DFT results

Crystal & System & Method & Remark & Shortest bond length Ru-Ru [Å] & Longest bond length Ru-Ru [Å] & Bond length Ru-Br (to the adsorbate) [Å] \\
\hline
O-precovered Ru(0001) (0.25 ML, hcp sites, 2×2) & surface Ru atom (bonded to 9 Ru, and to Br of the adsorbate; 1.2 Å below the adsorbate-free surface's top heavy atom) beside reacted Br2 (split into 2 × Br (on Ru)), adsorption density 0.99 nm⁻² & r2SCAN+rVV10 & other products may be lower & 2.56 & 2.74 & 2.58 \\